{"formula": "Cu (111), bare", "case": "reaction Zr(NMe2)4 → Zr(NMe2)3* + NMe2* (Zr(NMe2)4 = tetrakis(dimethylamido)zirconium) at a full inhibitor layer of acetic acid (bound by AcOH → C2H3O2* + ½ H2; 6.7 per nm²), less one molecule per cell,, 1.48 nm² cell", "xc": "r²SCAN+rVV10", "remark": "the inhibitors move aside, over an unknown barrier", "reacting Zr···N separation at the transition state [angstrom]": 3.16, "reacting Zr···Cu separation at the transition state [angstrom]": 5.13, "reacting N···Cu separation at the transition state [angstrom]": 1.95}